| compound | case | theory | remark | atomic charge of La from Bader analysis [e] | total Bader charge on the ligands [e] | displacement of the La atom away from the surface [angstrom] | minimum La-surface bond length [angstrom] | remaining surface coordination of the La atom, ligands excluded |
|---|---|---|---|---|---|---|---|---|
| bare hexagonal La2O3(0001) | top La atom (originally bonded to 6 O) carrying 2 tfac (the surface has 2 H on its O atoms; tfac = trifluoroacetylacetonate), 1.20 nm² cell | r²SCAN+rVV10 | crowded by its periodic images | 2.17 | -1.74 | 0.06 | 2.33 | 5 |